formula; case; functional; remark; result
Si(100)-2×1 fully covered by H-Si-Si-H dimers; one impact of a neutral 15 eV Ar atom, normal incidence, aimed 0.1 Å from the middle of the widest gap between the top atoms, path passing 1.91 Å from Si 1.2 Å below the top and 0.15 Å from Si 2.5 Å below the top, slab at 0 K; PBEsol molecular dynamics; "not checked against measurements; one trajectory, not a mean"; "reflected Ar kinetic energy 0.89 eV; energy ratio E1/E0 of the scattered Ar projectile 5.9 %"
non-crystalline Al2O3 with F, in reconstructed form; one impact of a neutral 35 eV Ar atom, θin = 0°, aimed 0.1 Å from the topmost atom, here F, along a line 0.07 Å from F 1.3 Å above the top and 0.98 Å from Al in the top level, surface at 0 K; r²SCAN molecular dynamics; "not checked against measurements; one trajectory, not a mean; a learned potential made the glass"; "reflected Ar kinetic energy 1.22 eV; energy ratio E1/E0 of the scattered Ar projectile 3.5 %; angle between the outgoing direction of the reflected Ar and the surface normal 6 degrees; angle between the incoming and outgoing velocity vectors of the reflected argon 174 degrees"
GaN(0001), with three Cl for every four top Ga atoms; one impact of a neutral 50 eV Ar atom, incident along the normal, on a line that passes 1.42 Å from Cl 1.8 Å above the top and 0.16 Å from Ga 0.1 Å below the top, slab at 0 K; PBEsol molecular dynamics; "not checked against measurements; one trajectory, not a mean"; "reflected Ar kinetic energy 6.41 eV; energy ratio E1/E0 of the scattered Ar projectile 12.8 %"
p(2×2)-reconstructed clean Ge(100) with buckled dimers; one impact of a neutral 25 eV Ar atom, normal incidence, aimed 0.1 Å from the topmost Ge atom, impact parameters 0.10 Å to top-layer Ge and 1.87 Å to Ge lying 1.6 Å below the top, slab temperature 0 K; r²SCAN molecular dynamics; "not checked against measurements; the slab is thin for this impact; one trajectory, not a mean"; "reflected Ar kinetic energy 1.89 eV; energy ratio E1/E0 of the scattered Ar projectile 7.6 %; angle between the outgoing direction of the reflected Ar and the surface normal 19 degrees; angle between the incoming and outgoing velocity vectors of the reflected argon 161 degrees"